Calculations on tetragonal Y2NiPtC (P4/mmm, #123) with DFT (r2SCAN) yield an elastic constant C11 of 225 GPa, an elastic constant C12 of 66.2 GPa, an elastic constant C13 of 66.3 GPa, an elastic constant C33 of 324 GPa, an elastic constant C44 of 36.8 GPa and an elastic constant C66 of 54.8 GPa.

With DFT (r2SCAN), we obtain for LiTiO(PO4) (Pnma) an elastic constant C44 of 75.0 GPa, an elastic constant C55 of 76.5 GPa and an elastic constant C66 of 51.0 GPa.

Calculations on triclinic Ag3Cr(NH3)6(CN)6·2H2O (P-1, #2) with r²SCAN+rVV10 yield an elastic constant C45 of -1.7 GPa, an elastic constant C46 of 0.2 GPa and an elastic constant C56 of 2.0 GPa.

Calculations on double perovskite Sr2LuNbO6 with DFT (r2SCAN) yield an elastic constant C46 of 4.6 GPa.

With DFT (r2SCAN), we obtain for triclinic LiGeSe2 (P-1, #2) an elastic constant C45 of 1.5 GPa, an elastic constant C46 of -3.7 GPa and an elastic constant C56 of -0.1 GPa.

Calculations on orthorhombic MgCuAs (Pnma, #62) with DFT (r2SCAN) yield an elastic constant C44 of 36.9 GPa, an elastic constant C55 of 44.8 GPa and an elastic constant C66 of 23.8 GPa.

With r²SCAN+rVV10, we obtain for C18H24O2 (P-1) an elastic constant C24 of 0.2 GPa, an elastic constant C25 of -0.8 GPa, an elastic constant C26 of 2.6 GPa, an elastic constant C34 of -0.4 GPa, an elastic constant C35 of 4.6 GPa and an elastic constant C36 of 0.7 GPa.

With DFT (r2SCAN), we obtain for monoclinic Ta2CoP (P2_1/m, #11) an elastic constant C46 of 15.8 GPa.

Calculations on tetragonal Mn2Pt9Ga (P4/mmm, #123) with DFT (r2SCAN) yield an elastic constant C11 of 312 GPa, an elastic constant C12 of 188 GPa, an elastic constant C13 of 191 GPa, an elastic constant C33 of 313 GPa, an elastic constant C44 of 96.4 GPa and an elastic constant C66 of 102 GPa.

Calculations on orthorhombic RhZnIn (Cmcm, #63) with DFT (r2SCAN) (remark: elastically unstable) yield an elastic constant C11 of 199 GPa, an elastic constant C12 of 99.5 GPa, an elastic constant C13 of 119 GPa, an elastic constant C22 of 157 GPa, an elastic constant C23 of 90.6 GPa and an elastic constant C33 of 208 GPa.

Calculations on triclinic Sr(IO3)2 (P-1, #2) with DFT (r2SCAN) yield an elastic constant C45 of -2.6 GPa, an elastic constant C46 of -1.0 GPa and an elastic constant C56 of 0.6 GPa.

Calculations on triclinic Y3RhPd (P-1, #2) with DFT (r2SCAN) yield an elastic constant C44 of 21.5 GPa, an elastic constant C55 of 31.6 GPa, an elastic constant C66 of 30.3 GPa, an elastic constant C14 of 1.2 GPa, an elastic constant C15 of -2.0 GPa and an elastic constant C16 of -5.2 GPa.

With r²SCAN+rVV10, we obtain for triclinic C26H20Mn2N4O12P2 (P-1, #2) an elastic constant C44 of 9.4 GPa, an elastic constant C55 of 7.3 GPa, an elastic constant C66 of 4.9 GPa, an elastic constant C14 of 1.2 GPa, an elastic constant C15 of -2.0 GPa and an elastic constant C16 of -1.5 GPa.

Calculations on rhombohedral Mg2AlSbO6 (R3, #146) with DFT (r2SCAN) yield an elastic constant C15 of 14.4 GPa.

With DFT (r2SCAN), we obtain for rhombohedral MnCu4Zn3 (R-3m, #166) an elastic constant C11 of 226 GPa, an elastic constant C12 of 90.3 GPa, an elastic constant C13 of 69.7 GPa, an elastic constant C33 of 243 GPa, an elastic constant C44 of 35.0 GPa and an elastic constant C14 of -40.3 GPa.

Calculations on monoclinic C2H4N8O2Rb2 (P2_1/c, #14) with r²SCAN+rVV10 yield an elastic constant C46 of 0.7 GPa.